Calculated properties

According to MS1, Ta₅W₂ (space group No. 139) has a computed bandgap energy of 0.00 eV. According to PBEsol, YTiGe (space group No. 129) has an enthalpy of formation of -0.76 eV per atom.